DFT results

Crystal & Symmetry & System & Theory & Result \\
\hline
In3Te & P4/mmm & (110) surface, 13.9 Å film & HSE06 & theoretical band gap E_g 0.00 eV \\
Ir4Pt5(100) & I4/mmm, tetragonal & 16.5 Å film & PBEsol & density of electronic states g(E) within roughly 0.2 eV on either side of the Fermi level 1.550 states/eV per atom \\
Ga3AlAs2Sb2 & Cmm2 & B substituting for Al, 1 in 4 & DD-r²SCANH & theoretical width of the largest electronic gap close to E_F 0.819 eV; theoretical HOMO-LUMO gap 0.819 eV \\
BaSrCa2Sb2O(100) & I4mm, tetragonal & 4.8 Å film & HISS & theoretical minimum direct band gap 1.185 eV \\
RuRh4 & C2/m & neutral Rh vacancy, 30-atom cell & vdW-DF-C09 & density of electronic states g(E) within roughly 0.4 eV on either side of the Fermi level 1.263 states/eV per atom \\
Fe2Pt3Ni & P4/mmm & (101) surface, 10.4 Å film & PBEsol & electron work function 4.84 eV \\
ScPdIn2 & - & film with its surfaces parallel to the (001) planes, about 11 Å thick (on the ordered crystal's own axes), with Sn for the outermost In & BEEF-vdW & density of electronic states g(E) within roughly 0.2 eV on either side of the Fermi level 0.832 states/eV per atom \\
Ti2V4W3(11-20) & P-3m1, trigonal & 8.7 Å film & r2SCAN & theoretical band gap E_g 0.00 eV \\